DFT results

Formula; Symmetry; System; Theory; Remark; Result
an N dangling bond (backed by three Ga) with O in place of the N near the interface of Si3N4 on the polar faces of GaN; -; 1.0 Å into the GaN from interface 2, the N face, (000-1), of GaN against Si3N4; HISS; "one site in one model; not checked against measurements"; passivation reaction energy (negative if exothermic) exchanging atoms with O2 molecules and N2 molecules (Fermi level at mid-gap of GaN) -4.21 eV
polar Pca2₁ phase of Hf₀.₅Zr₀.₅O₂ with 6.25 cat.% Sr and 12.5 cat.% Nb; -; stress-free, single Hf₁₃Zr₁₃Nb₄Sr₂O₆₄ special quasirandom structure, collective polarization reversal through the nonpolar tetragonal intermediate; r²SCAN; "not checked against measurements; probably an upper bound"; switching barrier 36.3 meV per formula unit
the reaction Ti(CH3CH(CH3)O)4(g) + 1/2 [AlI3]2(g) + 3/2 H2(g) → TiAl(s) + 2 CH3CH(CH3)OH(g) + 2 CH3C(CH3)O(g) + 3 HI(g); -; -; optB88-vdW//rev-vdW-DF2; this method missed its lab check, putting depositions too far uphill; "electronic reaction energy 8.70 eV; reaction free energy with each gas at 1 bar (200 °C) 5.31 eV; reaction free energy with each gas at 1 bar (300 °C) 4.66 eV; reaction free energy with each gas at 1 bar (400 °C) 4.03 eV"
C11b WSi₂ with Ti substituted on Si sites at the (103)[010] symmetric tilt grain boundary; -; areal solute density 1/1.00 nm⁻²; RPBE; not checked against measurements; segregation energy from a substitutional site in bulk WSi2 (negative if bound) (most stable site) -1.49 eV
α-GaN; -; B replacing Ga adjacent to a native N interstitial, charge +3, Cs symmetry, local vibrational mode: the 2nd highest of 13; HSE06 at r²SCAN's lattice; -; harmonic wavenumber 1188 cm-1
layered hexagonal AlN co-doped with 16.7 cat% Ca and 16.7 cat% Ti, held flat; -; Al₃₂Ca₈Ti₈N₄₈ SQS supercell, one configuration, coherent with wurtzite (0001) at -2% biaxial strain; LDA; not checked against measurements; energy relative to the wurtzite film 431.6 meV per formula unit
CoSi₂; Fm3̄m; K replacing Co; optB86b-vdW on r²SCAN geometries; not checked against measurements; solution energy (against bulk K and bulk Co) 6.55 eV
a Si dangling bond (backed by one Ge, one O and one Si) near the interface of HfO2/SiO2 on Si0.5Ge0.5(001) strained to Si; -; 0.7 Å into the Si0.5Ge0.5 from interface 1, the upper (001) face of Si0.5Ge0.5 against SiO2, total charge 0, reaction: among the atoms of Si• + H2S, a step that breaks Ge-Si, Hf-S and S-H and forms Si-H and Si-S; HSE06; "one path at one site in one model; a more direct path may be much lower; not checked against measurements"; "forward barrier 1.96 eV; reverse barrier 1.84 eV"
bare β-Ga₂O₃ (010) surface; -; "surface Ga atom (bonded to 3 O, and to N of the adsorbate; 0.3 Å below the adsorbate-free surface's top heavy atom) beside reacted SiH(NMe2)3 (split into C4H12N2Si (on Ga and O), H (on Ga) and C2H6N (on Ga)), areal coverage of 0.73 per square nanometer"; r²SCAN ΔSCF on r²SCAN+rVV10 geometries; "its lab check passed, but had no case like this; the surface is metastable, as it has a lower form; other products may be lower"; "core-level Ga 2p3/2 binding-energy shift (relative to the substrate's own line) 0.11 eV; initial-state part of the Ga 2p3/2 shift (relative to the substrate's own line) 0.29 eV; final-state (screening) part of the Ga 2p3/2 shift (relative to the substrate's own line) -0.18 eV"
Si(100)-(2×1)-H phase with all dimers doubly occupied as H–Si–Si–H; -; band of the Si-H stretch of SiH bonded to three Si (4 modes per cell) at the reacting site before the step Si-H* + Hf(OMe)4 → Si-Hf(OMe)3* + MeOH, simulation cell of 1.2 nm²; r²SCAN+rVV10; -; "harmonic wavenumber of the band's lowest mode 2152 cm-1; harmonic wavenumber of the band's highest mode 2160 cm-1; harmonic wavenumber (as seen by a field normal to the surface) 2160 cm-1; harmonic wavenumber (as seen by a field parallel to the surface) 2154 cm-1"
the first intermediate in the aqueous cleavage of the Si-N bond of Si(OH)F2-NHSiH3 (a cluster model of silicon nitride) by H2PO4⁻; -; "3 further explicit waters, etchant at 1 mol/L, associative path; at this point: adduct"; ωB97M-V/SMD//B3LYP-D4; -; "Si-N Wiberg bond order (bond to the leaving group) 0.78; intrinsic atomic orbital charge on the central Si 1.90 e; intrinsic atomic orbital charge on the leaving N -1.19 e"
the reaction Co(cyclo[C(CHCH3)CHCHCHCH])(EtCp)* → Co(EtCp)* + cyclo[C(CHCH3)CHCHCHCH]* on Co(0001); -; -; optB88-vdW//rev-vdW-DF2; "this method puts whole depositions too far uphill; an adsorbate's ring lies on the surface, and has nearly left its metal"; reaction energy (each species adsorbed separately) -0.76 eV